First-principles data

beta-trisilicon tetranitride, substitutional C on the Si site (C$_{\mathrm{Si}}$), net spin 1 μB at charge +1 and 0 μB at charge 0
functional: DFT-r2SCAN
remark: one vibration describes it poorly; one charge would lose its carrier to a band; from an extrapolated curve; such barriers missed their lab check, and real ones can be far lower
classical barrier for hole capture at charge state 0 (configuration-coordinate diagram): 0.50 eV
Marcus barrier for valence-band hole capture by the 0 charge state: 0.32 eV

CH$_3$CH$_2$CH$_2$CH* → CH$_3$CH$_2$CH$_2$C* + H* on the Al-terminated Ni$_2$Al$_3$(10-11) surface
functional: r²SCAN+rVV10//rev-vdW-DF2
remark: not checked against measurements
ΔE of reaction with adsorbates at infinite separation: -0.59 eV

gaseous Ti(OMe)4(AsH3)⁺, doublet, in loosely held pieces, cation of: (arsine)tetramethoxotitanium
functional: ωB97X-D3(BJ)
net Hirshfeld charge on the Ti atom: 0.71 e
Hirshfeld spin population on the Ti atom: 0.00

an antiparallel bilayer of GaSe-type AlSe on HfSe2 in AbC BaaB stacking, sites lettered from the bottom, anions in capitals, strained to a common lattice
functional: rev-vdW-DF2
remark: not checked against measurements
dipole potential step (upper vacuum relative to lower vacuum): -0.6 mV
rigid-layer shear (C) mode frequency: 11.7 cm⁻¹
interlayer breathing frequency ω$_{LB}$ in the rigid-layer model: 28.3 cm⁻¹